Simulation summary

Q: What does r2SCAN with semicore states give for a Ga atom (bonded to 4 O at 1.81 to 1.93 Å) in reduced-density amorphous InGaZnO₄ (ρ = 4.75 g cm⁻³) (defect-free, quenched sample 4) (remark: such values missed their lab check; a learned potential made the glass)?
A: The ⁷¹Ga quadrupole coupling constant (C_Q) is 29.0 MHz.

Q: What does LAK on r2SCAN geometries give for a Ga atom (bonded to 4 O; to 5 O without the defect; 2.61 Å from the defect) at an O vacancy (charge +2; the missing O was bonded to 3 Ga; nearest metals Ga at 2.6 Å, Ga at 2.8 Å, Ga at 2.8 Å, Ga at 3.0 Å and Ga at 3.2 Å) in Ga₂O₃ with an amorphous structure (remark: such values missed their lab check; a learned potential made the glass)?
A: The ⁷¹Ga quadrupole coupling constant (C_Q) is 12.3 MHz.